When zinc blende gallium bismuthide is calculated with r²SCAN+rVV10, the bulk modulus is 45 GPa.
When Hf15TiO32 [Im-3m] is calculated with DFT (r2SCAN), the density is 10.59 g/cm³ and the energy above competing phases is 98 meV/atom.
We ran r²SCAN+rVV10 on CuGa3As2Te2 [C2] and found that its magnetic moment is 0.00 μB per atom.
When the neutral V_Bi defect in SrCaLaBiO₆ [Pc, no. 7] is calculated with DFT (r2SCAN), the change of the net moment by a vacancy is 1 μB.
We ran DFT (r2SCAN) on KCu₃Se₂ (potassium copper selenide) [C2/m, no. 12] and found that its shear modulus is 16 GPa and its Young's modulus is 43 GPa.
When intermetallic TbDy [P6̄m2, no. 187] is calculated with DFT (r2SCAN), the density is 8.25 g/cm³ and the states at Fermi level is 1.19 per eV per atom.
When intermetallic Ni₄Ru₃ [I4/mmm, no. 139] is calculated with DFT (r2SCAN), the mean energy of a set of vacancies is 1.72 eV.
We ran DFT (r2SCAN) on ThCr2Si2C [P4/mmm] and found that its volume is 14.5 Å³ per atom.
When Ni₂Co₃O₈ (nickel cobalt oxide) [C2/m, no. 12] is calculated with DFT (r2SCAN), the volume is 9.2 Å³ per atom.
When B2 HfRh is calculated with DFT (r2SCAN), the density is 13.56 g/cm³, the cohesive energy is 6.78 eV/atom and the states at Fermi level is 0.864 per eV per atom.
We ran HSE06 (on a learned potential's structures, which DFT didn't relax again where its forces were small, with any size correction from that potential's own relaxations, and in HSE06's lattice) on Sc3AlN2 [P63/mmc] and found that its migration barrier for interstitial Cu along the easiest path, by HSE06 is 0.566 eV.
When intermetallic NiAuBi₂ [P3̄m1, no. 164] is calculated with r²SCAN+rVV10, the density is 12.66 g/cm³, the energy above competing phases is -10 meV/atom, the cohesive energy is 3.47 eV/atom and the states at Fermi level is 0.44 per eV per atom.